Simulation summary

crystal, symmetry, theory, result
ThPtSn, F-43m, r2SCAN meta-GGA, mean Bader charge (Th) 1.89 e; mean Bader charge (Pt) -1.72 e; mean Bader charge (Sn) -0.17 e
Na3InU3Se8, R-3m, r²SCAN+rVV10, quadrupole coupling size (In) 16.7 MHz; highest NQR line (In) 2.79 MHz